Simulation summary

Pm-3m RuAl(110) on P41212 SiO2(100) by r2SCAN+rVV10 with HSE06 band edges (remark: this method failed a lab check: a barrier's change between two metals on one substrate) → n-type Schottky barrier 3.39 eV, p-type Schottky barrier 4.16 eV
W₃Si/amorphous HfO₂ by r²SCAN (remark: a learned potential made the glass) → vacuum work function of the separated metal slab 4.282 eV, unrelaxed W_sep 2.066 J m-2
GaN–amorphous Si₀.₇Ga₀.₃O₁.₈₅ interface by r2SCAN with hybrid band edges (remark: a learned potential made the glass; this method failed a lab check: barrier for electrons) → conduction-band offset ΔE_c (Si₀.₇Ga₀.₃O₁.₈₅ minus GaN) 2.946 eV
4H-SiC–amorphous Y₀.₈Ga₀.₂O₁.₅ interface by r2SCAN with hybrid band edges (remark: a learned potential made the glass) → valence-band offset ΔE_v (barrier for holes from 4H-SiC into Y₀.₈Ga₀.₂O₁.₅) 2.361 eV
AlAs₁₋ₓPₓ (x = 0.125)/GaAs heterojunction grown on GaAs(001) by HSE06 + spin-orbit coupling → conduction-band offset (GaAs minus AlAs₀.₈₇₅P₀.₁₂₅) -0.031 eV, valence-band offset (AlAs₀.₈₇₅P₀.₁₂₅ minus GaAs) -0.639 eV, theoretical band gap of AlAs₀.₈₇₅P₀.₁₂₅ 1.974 eV, theoretical band gap of GaAs 1.304 eV
tetragonal Sr₂ZnN₂(001) with an orthorhombic FeAl₃Si₂(001) overlayer by r2SCAN+rVV10 → minimum interfacial distance 1.82 Å, interface dipole barrier 3.52 eV
tetragonal Mn₂Au(001) with a cubic PtAl(100) overlayer by r2SCAN+rVV10 → ideal work of separation 3.52 J m-2, minimum interfacial distance 2.54 Å, Φ(PtAl) − Φ(Mn₂Au) 0.65 eV
4H-SiC–amorphous Al₀.₅Ho₀.₅O₁.₂₉N₀.₁₄ interface by dielectric-dependent PBE0 (remark: a learned potential made the glass; 4f levels left out) → theoretical forbidden gap width of the dielectric 5.314 eV